DFT results

* NbRu6Zr5 [Immm, #71]: r²SCAN resistivity times mean free path along worst axis 17.4 ×10⁻¹⁶ Ω m²
* Cu9Mg2Nd [P6_3/mmc, #194]: r²SCAN resistivity times mean free path along worst axis 21.6 ×10⁻¹⁶ Ω m²